Calculated properties

crystal  space group  case  functional  remark  result
W3Au  Pm-3n  -  optB88-vdW  doubtful: it includes the strain energy of another functional's geometry  energy of formation 0.33 eV per atom
orthorhombic Ca<sub>2</sub>Cu<sub>4</sub>PtGe<sub>3</sub>  C222, #21  Si incorporated on the Ge sublattice (Si<sub>Ge</sub>) (4-fold site), 1 in 9  HSE06 hybrid DFT  -  density of states within about 0.4 eV of the Fermi level 0.320 states/eV per atom
(110) orthorhombic Y<sub>2</sub>CuTe surface  Cmcm, #63  7.9 Å film  r²SCAN+SOC  doubtful: it includes the strain energy of another functional's geometry  surface energy 1.09 J/m²
trigonal CoSeS  P3m1, #156  2D form, 2 layers  HSE06 hybrid DFT  -  theoretical band gap 0.00 eV
cubic SrCu<sub>3</sub>O<sub>4</sub>  Pm-3n, #223  -  vdW-DF-cx  -  density of states within about 0.4 eV of the Fermi level 0.424 states/eV per atom
manganese tetraboride  -  (010) thin film, about 11 Å thick, with C for the outermost B  DFT (PBEsol)  doubtful  net moment 0.14 μB per atom
rhombohedral ordered Sc<sub>0.4</sub>Ga<sub>0.2</sub>Al<sub>0.4</sub>N  R-3m, #166  neutral Al-on-Ga antisite defect (Al<sub>Ga</sub>), 40-atom cell, from the pure elements  PET-OMAD-S+D3(BJ) (machine-learned potential)  -  defect formation energy -2.33 eV
(100) tetragonal ErMn<sub>2</sub>Si<sub>2</sub> surface  I4/mmm, #139  3.8 Å film  r²SCAN+SOC  -  work function 4.07 eV